compound	symmetry	case	theory	remark	result
gas-phase conversion of TaBr5 to Ta(HCOO)Br4 via protonolysis by HCOOH with release of HBr	-	-	ωB97X-D3(BJ)	-	activation entropy at 298 K and 1 bar (from separated reactants, singlet path) -151.8 J/(mol K); zero-point contribution to the activation enthalpy (from separated reactants, singlet path) -9.1 kJ/mol
reaction Al(Me-amd)(C2H5)* → Al(Me-amd)* + C2H5* on Al-terminated θ-CuAl2(001)	-	Me-amd: N,N'-dimethylacetamidinate	RPBE//rev-vdW-DF2	this method puts whole depositions too far uphill	reaction energy (each species adsorbed separately) 0.46 eV
polar orthorhombic (Pca21) HfO2 with Gd on 6.25% of the cation sites and compensating vacancies on 1.56% of the O sites	-	(001) film at +2% biaxial strain, one quasi-random Hf30Gd2O63 cell, single domain, axis 1 the long one and 3 along the polarization as counted from fluorite	r2SCAN+rVV10	not checked against measurements	elastic constant C11 255 GPa; elastic constant C22 364 GPa; elastic constant C33 350 GPa; elastic constant C23 108 GPa; elastic constant C13 72 GPa; elastic constant C12 80 GPa
a free-standing (001) film of 2 cation layers cut from polar orthorhombic (Pca21) ZrO2	-	polar axis c, with 2 H2O taken up on each face and 1 × (H⁺ taken off on the positive face and H⁺ added on the negative face) per 27 Å² cell	r2SCAN+rVV10	not checked against measurements; sensitive to the arrangement of H; the k-mesh can miss a band edge	ionisation energy (polarization's positive face) 6.12 eV; ionisation energy (polarization's negative face) 5.76 eV; electron affinity (polarization's positive face) 1.69 eV; electron affinity (polarization's negative face) 1.32 eV; calculated band gap (counting any surface states) 4.43 eV
acetylacetone (enol) adsorbed on fluorinated monoclinic HfO2(-111), with 18.3 F per nm²	-	coverage 0.76 per nm², intact	ωB97M-V//r2SCAN+rVV10	not checked against measurements; the surface is metastable, as it has a lower form; a bond of the surface opens	adsorption energy (negative if bound) -1.68 eV
amorphous Ga2O3	-	O atom (neighbours Ga at 1.84 Å (which has 5 O), Ga at 1.86 Å (4 O), Ga at 1.97 Å (6 O)), defect-free, quenched sample 3, 1 eV broadening, energy scale calibrated to ZnO's measured peak	r2SCAN with a full core hole	such values missed their lab check; a learned potential made the glass	onset of the O K-edge absorption (where the cross-section reaches 0.25 Mb) 532.63 eV; centroid of the O K-edge absorption (over 528 to 548 eV) 539.09 eV; peak energy of the O K-edge absorption (1st of 2 peaks) 534.8 eV; peak energy of the O K-edge absorption (2nd of 2 peaks) 540.0 eV
diamond cubic Si	Fd-3m	interstitial Fe next to interstitial H, charge +2, Cs symmetry, local vibrational mode: the only one found about its light atoms, an asymmetric Si-H-Si stretch	DFT (r2SCAN)	further local modes may be missing; rough, as the stretch pulls hard on its neighbours	isotope shift of the harmonic wavenumber (D in place of the defect's H) -581.6 cm-1; harmonic H/D wavenumber ratio (D in place of the defect's H) 1.406
heavily indium-doped β-Ga2O3 (C2/m) with dopants occupying 4.17% of the gallium sites (1.6×10²¹ atoms/cm³)	-	periodic array of neutral dopants, site beside 6 O, at the undoped r2SCAN lattice, site symmetry m, no spin-orbit coupling	DFT (r2SCAN)	not checked against measurements	band velocity relative to the undoped band's (corrected for the array's band folding, conduction band, at the level that one electron per dopant would reach) 1; spectral weight kept by the unfolded band (conduction band, at the level that one electron per dopant would reach) 99 %; share of the band on In (conduction band, at the level that one electron per dopant would reach) 3.1 %; share of the band on the replaced atom before doping (conduction band, at the level that one electron per dopant would reach) 2.0 %